Calculated properties

We ran HSE03 on the Y3Sb2S (10-10) surface [P-3m1] (10.8 Å thick film) and found that its calculated bandgap energy is 0.00 eV. We ran HISS+SOC on the NiAuSnSb (11-20) surface [P3m1] (10.3 Å thick film) and found that its calculated bandgap energy is 0.00 eV. We ran HSE06 on the CsRbLa2O4 (11-20) surface [P-6m2] (5.6 Å thick film) and found that its calculated bandgap energy is 2.23 eV. We ran SG4 on the TiPt7 (100) surface [I4/mmm] (5.8 Å thick film) and found that its calculated bandgap energy is 0.00 eV. When GaAl4As4Sb [Cm] is calculated with LDA, the calculated bandgap energy is 0.15 eV. When the SrFeO6I (11-20) surface [P312] (7.8 Å thick film) is calculated with HISS (remark: not the ground state), the calculated bandgap energy is 1.72 eV. When CoCrP2 [P21/m] is calculated with HSE06, the calculated bandgap energy is 0.00 eV. We ran HISS on the Ir2CuO6 (100) surface [P42/mnm] (6.7 Å thick film) and found that its calculated bandgap energy is 0.00 eV. When the La2PtSn2 (010) surface [C2/m] (9.3 Å thick film) is calculated with r²SCAN+rVV10, the calculated bandgap energy is 0.00 eV. We ran rev-vdW-DF2 on Nb2GaC [R-3m] and found that its calculated bandgap energy is 0.00 eV. When VH4O2Cl2 [C2/m] is calculated with AM05 (remark: not the ground state), the calculated bandgap energy is 0.71 eV. When the Fe2Co3Pd3 (11-20) surface [P3m1] (6.6 Å thick film) is calculated with HISS, the calculated bandgap energy is 0.00 eV. As measured, HfSe2 (phase not stated) has a band gap of 1.13 eV (indirect, bulk). We ran optB88-vdW on HfSe2 [C2/m] and found that its calculated bandgap energy is 0.41 eV. We ran r²SCAN on Ba2SbSnP [P21/m] (remark: doubtful: the gap is so narrow that the bands may be crossed or inverted) and found that its calculated bandgap energy is 0.11 eV. We ran r²SCAN on the Sc2PtSn (010) surface [P21/m] (6.6 Å thick film) and found that its calculated bandgap energy is 0.00 eV. When Ta5WAu2 [P-4m2] is calculated with HSE06, the calculated bandgap energy is 0.00 eV.